{"compound": "Ga3Al3N4As2", "space_group": "Cm", "method": "PET-OMat-S (machine-learned potential)", "lowest zone-center optical phonon frequency (negative if imaginary) [cm-1]": 47.55}
{"compound": "hcp Au", "space_group": "P63/mmc", "system": "-0.8% biaxial strain in the (11-20) plane", "method": "PET-OMat-S (machine-learned potential)", "lowest zone-center optical phonon frequency (negative if imaginary) [cm-1]": 42.86}
{"compound": "GaInPSb", "space_group": "R3m", "method": "MACE-MPA-0 (machine-learned potential)", "lowest zone-center optical phonon frequency (negative if imaginary) [cm-1]": 47.40}
{"compound": "delta-titanium(III) nitride", "system": "biaxially strained by -0.75% in the (001) plane", "method": "AM05", "lowest zone-center optical phonon frequency (negative if imaginary) [cm-1]": 525.9}
{"compound": "H2PtO2", "space_group": "P-3m1", "system": "on the lattice of H2NiO2", "method": "rev-vdW-DF2", "lowest zone-center optical phonon frequency (negative if imaginary) [cm-1]": -232.2}
{"compound": "Ta3Te4", "space_group": "C2/m", "method": "PET-OMat-S (machine-learned potential)", "lowest zone-center optical phonon frequency (negative if imaginary) [cm-1]": 63.60}
{"compound": "LiMgP", "space_group": "P4/nmm", "method": "PET-OMat-S (machine-learned potential)", "lowest zone-center optical phonon frequency (negative if imaginary) [cm-1]": -112.0}
{"compound": "MnRuPd2", "space_group": "Pmmm", "method": "PET-OMat-S (machine-learned potential)", "remark": "not the ground state", "lowest zone-center optical phonon frequency (negative if imaginary) [cm-1]": 105.4}